Calculated properties

We ran DFT-PBEsol on a neutral Si-site vacancy (V(Si)) (site 4 of 4) in Sn2Si4C3Ge3 (space group P1, no. 1) (pure-element reservoirs, 24-atom supercell) (remark: doubtful: a reported test of magnetic order or of stability may not show what is said of it) and found that its formation energy E_f is -0.26 eV.

We ran DFT-r2SCAN on RbScPo2 (space group R-3m) and found that its GH is 17.10 GPa, its Hill-averaged Young's modulus is 42.73 GPa, its stiffness matrix element C11 is 52.81 GPa, its stiffness matrix element C12 is 15.54 GPa, its stiffness matrix element C13 is 17.25 GPa and its stiffness matrix element C33 is 50.30 GPa.

When Al at the Ni position (Al(Ni)) in K2PdNiH6 (space group P-3m1, no. 164) (1/6 substitution) is calculated with DFT-PBEsol (remark: doubtful), the net spin magnetization integrated over the cell is 0.569 μB and the maximum site-projected spin moment is 0.110 μB.

We ran rVV10 on a freestanding sheet of Pt3TeS2Se3 (space group Cm, no. 8) (2L) and found that its calculated energy gap is 0.42 eV.